Calculated properties

## MoSi2 (space group I4/mmm), In_Si defect
DFT (r2SCAN) results
remark: not checked against measurements; may not be converged with the cell's size
solution energy of In relative to bulk In and bulk Si: 2.22 eV

## OsAl (space group Pm-3m), Zr diffusion via vacancies, starting from Zr_Os + V_Os, lowest-energy pair with Zr moved to the Al site
RPBE on r2SCAN geometries results
remark: not checked against measurements; the host rearranges differently round the pair and the lone vacancy
vacancy–solute binding energy, positive for attraction: 0.45 eV

## Zr (space group P63/mmc), interstitial Zn
optB86b-vdW on r2SCAN geometries results
remark: not checked against measurements
solution energy of Zn relative to bulk Zn: 1.68 eV

## decomposition of adsorbed Al(acac) to adsorbed Al and adsorbed acac on the (100) surface of rhodium, acac: acetylacetonate
harmonic transition-state theory on rev-vdW-DF2 results
remark: this method missed its lab check on barriers; DFT didn't follow the whole path
log10 of the forward rate coefficient in s⁻¹ at 200 °C: 1.6
log10 of the forward rate coefficient in s⁻¹ at 300 °C: 3.7
log10 of the forward rate coefficient in s⁻¹ at 400 °C: 5.1
common logarithm of the rate constant of the back reaction in s⁻¹ per site, at 300 °C and unit coverages: 8.5